Simulation summary

Task: estimate the HSE06 hybrid DFT result for an O vacancy (charge +1; the missing O was bonded to 2 Ga and 1 Zn; nearest metals Ga at 1.8 Å, Zn at 2.2 Å, Ga at 2.9 Å, Zn at 2.9 Å and Ga at 3.2 Å) in amorphous Ga-Zn oxide (Ga:Zn = 1:1) (remark: not checked against measurements; a learned potential made the glass).
Answer: energy relative to the mean of the two neighbouring charge states (positive if this form is never stable) 0.62 eV

Task: estimate the HSE06 hybrid DFT result for an O vacancy (charge +1; the missing O was bonded to 3 In; nearest metals In at 1.9 Å, In at 2.2 Å, In at 2.3 Å, Ga at 3.0 Å and Zn at 3.1 Å) in amorphous multicomponent oxide with In, Ga and Zn cations in a mole ratio of 4:2:3 (remark: not checked against measurements; a learned potential made the glass; it may ionize in a larger cell).
Answer: energy relative to the mean of the two neighbouring charge states (positive if this form is never stable) 0.28 eV